DFT results

MnFe2Pd (#187), on the lattice of MnFe2Co by PBEsol → net magnetic moment μ 0.00 Bohr magnetons per atom